## Hf2BN [Cmcm]
r²SCAN results
rigidity modulus: 148 GPa
modulus of elasticity in tension: 365 GPa

## Ge34Sb5 [P-1]
r²SCAN+rVV10 results
rigidity modulus: 38 GPa
modulus of elasticity in tension: 95 GPa

## FeAl5B3As9O36 [C2]
r²SCAN+U results
rigidity modulus: 33 GPa
modulus of elasticity in tension: 81 GPa

## Mg2Cu6Na4As4SeS12 [I-42m]
r²SCAN results
rigidity modulus: 12 GPa
modulus of elasticity in tension: 33 GPa

## ordered ZnTe0.5Se0.5 [R3m]
r²SCAN+rVV10 results
rigidity modulus: 27 GPa
modulus of elasticity in tension: 70 GPa

## Ge20Sb3I4 [Pm-3n]
r²SCAN+rVV10 results
rigidity modulus: 43 GPa
modulus of elasticity in tension: 106 GPa

## PbSiC2 [P3m1]
GGA-PBEsol results
rigidity modulus: 96 GPa
modulus of elasticity in tension: 236 GPa

## Ni5SiO7 [R3m]
r²SCAN+U results
rigidity modulus: 104 GPa
modulus of elasticity in tension: 265 GPa

## Zr3C2Sb [P63/mmc]
r²SCAN results
rigidity modulus: 85 GPa
modulus of elasticity in tension: 217 GPa

## HgAuPtIrZr2 [Amm2]
r²SCAN results
rigidity modulus: 61 GPa
modulus of elasticity in tension: 162 GPa

## KNa3Ga4Te8 [P21]
r²SCAN+rVV10 results
rigidity modulus: 11 GPa
modulus of elasticity in tension: 27 GPa

## SnTaLu2C2 [P63/mmc]
r²SCAN results
rigidity modulus: 103 GPa
modulus of elasticity in tension: 248 GPa

## ZrGaF7 [P21]
r²SCAN results
rigidity modulus: 58 GPa
modulus of elasticity in tension: 137 GPa

## BiCu3Ni4O12 [Im-3]
r²SCAN+rVV10 results
rigidity modulus: 98 GPa
modulus of elasticity in tension: 257 GPa

## Pd3Te2 [R32]
LDA results
rigidity modulus: 37 GPa
modulus of elasticity in tension: 100 GPa

## Sn9Pd6Zr5 [R3m]
r²SCAN results
rigidity modulus: 37 GPa
modulus of elasticity in tension: 98 GPa

## HfCa6S8 [Fm-3m]
r²SCAN results
rigidity modulus: 38 GPa
modulus of elasticity in tension: 92 GPa

## In2Mg3Cl8 [P63/mmc]
r²SCAN+rVV10 results
rigidity modulus: 11 GPa
modulus of elasticity in tension: 30 GPa

## Nb2TaO6 [P-421m]
r²SCAN results
rigidity modulus: 92 GPa
modulus of elasticity in tension: 246 GPa

## Ba3Sc4O9 [R-3]
r²SCAN+rVV10 results
rigidity modulus: 69 GPa
modulus of elasticity in tension: 177 GPa

## Nb4In4Ba7KO24 [P-43m]
r²SCAN results
rigidity modulus: 83 GPa
modulus of elasticity in tension: 211 GPa

## Sr8O9 [Pmma]
r²SCAN results
rigidity modulus: 54 GPa
modulus of elasticity in tension: 131 GPa

## Ni2Fe3Mn3Zr4 [P63/mmc]
r²SCAN results
rigidity modulus: 71 GPa
modulus of elasticity in tension: 177 GPa

## Co11Fe7 [Cmmm]
r²SCAN results
rigidity modulus: 116 GPa
modulus of elasticity in tension: 291 GPa